DFT results

hydrogen-terminated silicon (110) with one Si-H bond per top-layer atom, etch step (*Si)SiF3 + HF(g) → *SiH + SiF4(g) (HF breaking the last Si-Si back bond; once the site has reacted with 2 HF), 1.25 nm² surface cell; transition-state theory on HSE06-D3(BJ)//r2SCAN+rVV10 with a ωB97M-V cluster correction (remark: r2SCAN+rVV10 missed its lab check on barriers); base-10 logarithm of the reaction rate in s⁻¹ per unoccupied site, starting from the gaseous reactant at 1 Torr and 25 °C -23.3; base-10 logarithm of the reaction rate in s⁻¹ per unoccupied site, starting from the gaseous reactant at 1 Torr and 250 °C -12.3; base-10 logarithm of the reaction rate in s⁻¹ per unoccupied site, starting from the gaseous reactant at 1 Torr and 600 °C -6.3; log₁₀ of the surface reaction rate constant k (s⁻¹) from the adsorbed state at 25 °C -16.9